First-principles data

Calculations on orthorhombic Mn₂IrAl₂B₂ [#65] (using the Mn₂CoAl₂B₂ cell parameters) with GGA-PBEsol yield a total magnetic moment per atom of 0.10 μB per atom.
With GGA-PBEsol, we obtain for Hf3Zr3PtSb2 [P-62m] (+1% biaxial strain in the (11-20) plane, other dimensions held) a density of states within about 0.2 eV of the Fermi energy of 0.624 states/eV per atom, an energy difference ΔE with respect to the unstrained lattice of 3.864 meV/atom and a mean in-plane stress σ_∥ (positive = tensile) of 2.887 GPa.
Calculations on Pr2Zr2O5S2 [I4/mmm] (at 7.5 GPa) with GGA-PBEsol yield a dilatation ΔV/V of -5.118 %.
With r2SCAN+D3(BJ), we obtain for monoclinic C₈H₇Cl₄N₂O₂ [#11] (under 3 GPa) a density of states within about 0.4 eV of the Fermi energy of 0.040 states/eV per atom.
Calculations on B8 barium monoxide (-2.4% biaxial strain parallel to (11-20)) with revM06 yield a calculated VBM–CBM gap of 5.38 eV. As measured, unstrained BaO (NaCl structure, Fm-3m) has a band gap of 3.98 eV (2 K, direct, at X).
Calculations on cubic Cs₃ScBr₆ [#225] with GGA-PBEsol yield an E_form of -1.90 eV/atom.
Calculations on hexagonal SrIr₃Ga₂ [#191] with PET-OMAD-S (machine-learned potential) yield an arithmetic mean of the Voigt and Reuss shear moduli of 77.74 GPa, a Young's modulus (Voigt–Reuss–Hill average) of 201.3 GPa, an elastic stiffness constant C11 of 248.1 GPa, an elastic stiffness constant C12 of 92.92 GPa, an elastic stiffness constant C13 of 128.3 GPa and an elastic stiffness constant C33 of 294.3 GPa.
Calculations on tetragonal Ba₂Au₄InSi₃ [#115] with PET-OMat-S (machine-learned potential) yield a V/N of 23.0 Å^3/atom.